Calculated properties

## luzonite Ga3AlAs4 in P-43m, bismuth at the gallium position (BiGa), ordered alloy
r2SCAN results
Bader charge of the Bi atom in charge state +2: 0.62 e
Bader charge of the Bi atom in charge state +1: 0.66 e
Bader charge of the Bi atom in charge state 0: 0.70 e